LC-ωPBE-D3(BJ)/SMD//B3LYP-D4 run on aqueous oxidation of the Si-Si bond of SiF3-SiF3 (a cluster model of silicon) by peracetic acid, reactants plus 3 explicit H2O, etchant conc. 1 M, multistep oxidative route (remark: this method missed its lab check) finished: Gibbs energy of the fourth intermediate relative to the separated reactants (with the bond whole, 25 °C) = -11.7 kJ/mol, Gibbs energy of the fifth transition state relative to the separated reactants (2 Si-O bonds form, Si-Si breaks and O-O breaks, 25 °C) = 18.9 kJ/mol, Gibbs free energy change from the separated reactants to the product complex at 25 °C = -590.4 kJ/mol
ωB97M-V/C-PCM//B3LYP-D4 run on HF-mediated cleavage, with H3PO4, of the Si–N bond in the SiO_xN_y cluster Si(OSiH3)(NH2)2–NHSiH3 in aqueous solution, explicit solvation by 3 extra waters, 1 molar etchant in preassociated form, associative channel (remark: this method missed its lab check) finished: ΔG for forming the fourth intermediate, an adduct, from the isolated reactants at 25 °C = -90.9 kJ/mol, free energy of TS5 (Si-N bond breaking) at 25 °C with respect to the separated reactants = -58.8 kJ/mol, Gibbs free energy change from the separated reactants to the product complex at 25 °C = -57.8 kJ/mol